Computed values

WGeSi [Cm, #8], ε_[010] = +3%, uniaxial by DFT-r2SCAN -> DOS near EF (about ±0.2 eV) 0.114 states/eV per atom, strain energy Es 15.90 meV/atom, uniaxial tensile stress (negative in compression) 11.73 GPa
Al3InC3 [P-6m2, #187], ε_[1-100] = +1.5%, uniaxial by DFT-PBE -> DOS near EF (about ±0.2 eV) 0.259 states/eV per atom, strain energy Es 1.358 meV/atom, uniaxial tensile stress (negative in compression) 2.220 GPa